Simulation summary

formula, space group, system, method, remark, electronic DOS in a window of about ±0.4 eV centered on the Fermi energy [states/eV per atom]
δ-molybdenum mononitride, "P6₃mc, #186", "ε_[0001] = -3%, uniaxial", DFT (PBEsol), "doubtful: the average over energy may be far from the value at the Fermi level itself, and can even change the other way", 0.376